r2SCAN+rVV10 predicts that beta-NaFeO2-type lithium thioindate (110) has a surface energy of 0.66 J/m2.
r²SCAN gives the (0001) surface of CaAg2Te2 (P-3m1) a surface energy of 0.34 J/m2.
r2SCAN+rVV10 gives α-calcium fluoride (331) a surface energy of 0.77 J/m2. Experiment gives CaF2 (Fm-3m) a surface energy of 0.45 J/m² (experimental).
r²SCAN predicts that AgAlSiTe₄ (211) (#82) has a surface energy of 0.44 J/m2.
r2SCAN+rVV10 gives CsPbPS₄ (101) (#62) a surface energy of 0.29 J/m2.
r²SCAN predicts that W₆Mo (213̄0) (#148) has a surface energy of 3.63 J/m2.
r²SCAN predicts that Al₂Hf₅N₃ (101̄1) (#166) has a surface energy of 2.00 J/m2.
r²SCAN gives YIr₂Ga₂ (104) (#129) a surface energy of 1.61 J/m2.
r²SCAN predicts that Ac₂AuO₂ (001) (#139) has a surface energy of 0.65 J/m2.
r²SCAN predicts that the (100) surface plane of yttrium gallium garnet (Y₃Ga₅O₁₂) (remark: may be polar) has a surface energy of 1.70 J/m2.
r²SCAN predicts that Sc₄BSe₃ (011̄8) (#166) has a surface energy of 0.68 J/m2.
r2SCAN+rVV10 predicts that the (0001) surface of In3GaO6 (R3) has a surface energy of 1.50 J/m2.